DFT results

Q: What does DFT (PBEsol) give for LaSc3O6 (R3, no. 146)?
A: The bulk modulus B0 is 159 GPa.

Q: What does MACE-MPA-0 (machine-learned potential) give for InAl2CNO (R-3m)?
A: The bulk modulus B0 is 174 GPa.

Q: What does PET-OMat-S (machine-learned potential) give for RbMgBiBr6 (P312)?
A: The bulk modulus B0 is 11 GPa.

Q: What does DFT (PBEsol) give for Ti2CO (R3m, no. 160)?
A: The bulk modulus B0 is 241 GPa.

Task: estimate the SevenNet-l3i5 (machine-learned potential) result for W2IrNi (Pmm2, no. 25).
Answer: bulk modulus B0 287 GPa

Q: What does PET-OMat-S (machine-learned potential) give for In3PSb2 (Pmm2, no. 25)?
A: The bulk modulus B0 is 42 GPa.

Q: What does SevenNet-0 (machine-learned potential) give for Gd3GaO6 (Cm, no. 8)?
A: The bulk modulus B0 is 64 GPa.

Task: estimate the DFT (PBEsol) result for ZrTiMo2Si4 (Pm, no. 6).
Answer: bulk modulus B0 184 GPa

Q: What does DFT-LDA give for HfZrGe2O8 (I-4, no. 82)?
A: The bulk modulus B0 is 249 GPa.

Q: What does PET-OMAD-S (machine-learned potential) give for PtSi2 (Fm-3m, no. 225)?
A: The bulk modulus B0 is 150 GPa.

Q: What does PET-MAD-S 1.6 (machine-learned potential) give for Ga7P2As2Sb3 (I-4m2, no. 119)?
A: The bulk modulus B0 is 60 GPa.

Q: What does DFT (PBEsol) give for BaCa2F6 (Immm, no. 71)?
A: The bulk modulus B0 is 75 GPa.